DFT results

With r²SCAN+rVV10, we obtain for cubic Bi1 O3 Ti1 (space group Pm-3m) a density of states within about 0.2 eV of the Fermi level of 0.494 states/eV per atom.
Calculations on HfSn4Se10 (space group P-3m1) (-0.5% biaxial strain in the (0001) plane) with r²SCAN+rVV10 yield a hole mass (harmonic mean over directions) of 0.310 m_e.
With PET-MAD-S 1.6 (machine-learned potential), we obtain for monoclinic Bi2 Cl1 Ga1 S4 (space group C2/m) (1.5 GPa) a volume of 22 Å³ per atom.
With r2SCAN, we obtain for orthorhombic Ag2 Al2 Ni1 Rh1 Ti2 (space group Fmm2) a calculated band gap of 0.0 eV.
With mBEEF, we obtain for Sc5HfN5 (space group C2/m) (at 9 GPa) a density of states within about 0.4 eV of the Fermi level of 0.269 states/eV per atom.
Calculations on monoclinic Ag1 Pd5 (space group C2/m) (+2% (001) biaxial strain) with EAM (force field) yield an energy relative to the unstrained cell of 8.553 meV/atom and a mean in-plane stress, positive in tension of 4.270 GPa.
Calculations on tetragonal Cd1 Pb1 Se1 Te1 (space group P4/nmm) (4 GPa) with r2SCAN yield a change in volume of -7.275 %.
With PET-MAD-S 1.6 (machine-learned potential), we obtain for rhombohedral Cd5 Mg2 Te7 (space group R3m) an elastic constant C44 of 9.05 GPa, a Poisson's ratio (Hill average) of 0.371, a longitudinal speed of sound in a polycrystal of 3.146 km/s, a transverse speed of sound in a polycrystal of 1.426 km/s and an elastic Debye temperature of 146.7 K.
With rMS-RPBEl, we obtain for monoclinic As3 Sr1 W1 (space group C2/m) (remark: doubtful: it includes the strain energy of another functional's geometry) a formation energy of -0.2 eV per atom.
With rev-vdW-DF2, we obtain for monoclinic Mo1 S8 Sn2 Ti1 (space group P2/m) a volume of 21 Å³ per atom.
With PBEsol, we obtain for tetragonal Fe2 In1 Si1 (space group P4/mmm) a lowest optical phonon at the zone centre (negative if imaginary) of 127.5 cm⁻¹.
Calculations on monoclinic Ca1 Co1 O8 S2 (space group C2/m) (magnetic configuration: parallel) with PBEsol+SOC yield a largest spin moment on one atom of 2.604 μB and a largest orbital moment on one atom, in size of 0.123 μB.
With PET-MAD-S 1.6 (machine-learned potential), we obtain for RhAl3 (space group P63/mmc) a bulk modulus of 131 GPa.
With BLYP, we obtain for rhombohedral Pb7 S6 Te1 (space group R-3m) (remark: doubtful: it includes the strain energy of another functional's geometry) a formation energy of -0.6 eV per atom.
Calculations on monoclinic Co2 Mn3 (space group C2/c) with BEEF-vdW yield a density of states within about 0.2 eV of the Fermi level of 1.400 states/eV per atom.
With PBEsol, we obtain for cubic Cu1 Mg1 Ru1 Ta1 (space group F-43m) a density of states within about 0.2 eV of the Fermi level of 0.659 states/eV per atom, a mean Fermi velocity of 3.926 10⁵ m/s, a shear modulus (Hill average) of 52.01 GPa, a Young's modulus (Hill average) of 142.1 GPa, an elastic constant C11 of 210.7 GPa and an elastic constant C12 of 159.8 GPa.